Computed values

SCAN+rVV10 gives orthorhombic AsBi3O4Se3 (space group Amm2) (remark: doubtful: it includes the strain energy of another functional's geometry) an energy relative to the composition-weighted average of Bi4Se3O4 and As4Se3O4 in their Amm2 forms of -16.00 meV/atom.